When TaWC2 (P4/mmm) (+0.75% biaxial strain in the (001) plane) is calculated with PBE, the computed band gap is 0.00 eV.
Experimentally, BN (hexagonal, P63/mmc) has a band gap of 5.95 eV. We ran r2SCAN+rVV10 on rock-salt BN and found that its computed band gap is 1.23 eV.
When ZnSiN2 (R-3m) (at the lattice parameters of ZnGeN2) is calculated with GW (G0W0 from PBE), the computed band gap is 2.55 eV.
We ran HSE06@PBE on BaBiO2Br (I4mm) (+1% uniaxial strain along [110]) and found that its computed band gap is 2.87 eV.